Simulation summary

Crystal & Space group & Method & Depth of absorption at 30.4 nm by TDDFT [nm] & Depth of absorption at 58.4 nm by TDDFT [nm] & Reflectance at 30.4 nm by TDDFT [%] & Reflectance at 58.4 nm by TDDFT [%] \\
\hline
OsTc$_{7}$N$_{4}$ & R3m & r²SCAN & 21.6 & 4.2 & 0.43 & 32.1 \\
elemental silicon-I & - & r²SCAN & 217.6 & 92.0 & 0.17 & 5.6 \\
BaCr$_{5}$S$_{8}$ & C2/m & r²SCAN & 90.6 & 8.6 & 0.24 & 22.3 \\
ReIrBe2 & Fm-3m & r²SCAN & 31.5 & 5.8 & 0.39 & 34.4 \\